Compound	Symmetry	Case	Functional	Result
rhombohedral Pb3SiC6	No. 160	-	TPSS	electronic density of states near the Fermi level (within about 0.2 eV) 0.290 states/eV per atom
monoclinic Hf4Co2NiPt	No. 6	at p = 10 GPa	PBEsol	electronic density of states near the Fermi level (within about 0.2 eV) 0.652 states/eV per atom
monoclinic ZrTaSi3C5	No. 8	-	PBEsol	electronic density of states near the Fermi level (within about 0.2 eV) 0.216 states/eV per atom
epsilon-Cu3Sn	No. 59	-	BEEF-vdW	electronic density of states near the Fermi level (within about 0.2 eV) 0.274 states/eV per atom
Pt3GeS4	Pmm2	-	AM05	electronic density of states near the Fermi level (within about 0.2 eV) 0.509 states/eV per atom
tetragonal Sr2Pd4ZnPb3	No. 115	-	HSE12s	electronic density of states near the Fermi level (within about 0.2 eV) 0.426 states/eV per atom
HfPt2Se4Te2	Cm	+1% biaxial strain in the (001) plane	rev-vdW-DF2	electronic density of states near the Fermi level (within about 0.2 eV) 0.235 states/eV per atom; energy relative to the unstrained structure 1.408 meV/atom; mean in-plane stress σ_∥ (positive = tensile) 1.052 GPa
monoclinic CrMn3P4	No. 6	-	PBEsol	electronic density of states near the Fermi level (within about 0.2 eV) 0.787 states/eV per atom; spin polarization near the Fermi level -1.23 %; largest atomic spin magnetic moment 1.155 μB